Crystal  Space group  System  Theory  Remark  Result
InScAl₂N₄  P3m1  -  DFT-r2SCAN  -  me* 0.30 mₑ
ordered Ta₁.₅Nb₀.₅O₅  Pm  -  LAK  -  theoretical lowest direct band-gap energy E_dir 3.260 eV
NaCuS  P4/nmm  +3% equibiaxial strain in (001)  DFT-HSE06  -  theoretical lowest direct band-gap energy E_dir 1.604 eV
RuNiSi₄  P4/mmm  -  DFT-PBEsol  -  volume 13.9 Å^3/atom
ordered Na₀.₅Li₀.₅Cl  P4/mmm  -  DFT-PBEsol  -  single-crystal elastic constant C33 60.31 GPa; single-crystal elastic constant C44 15.76 GPa; ν_VRH 0.245; polycrystalline longitudinal sound velocity 5.012 km s⁻¹; aggregate shear-wave velocity VS 2.911 km s⁻¹; elastic Debye temperature θD 357.6 K
InScN2  P3m1  -  PET-OMAD-S (machine-learned potential)  without LO-TO splitting  highest-frequency Γ mode without LO–TO splitting 574 cm^-1
α-cristobalite SiO₂  P4₁2₁2  -  DFT-PBE  -  energy relative to the P6422 phase -9.91 meV atom⁻¹
ordered W₀.₅Mo₀.₅O₃  P2₁  -  PET-OMat-S (machine-learned potential)  -  incompressibility 63 GPa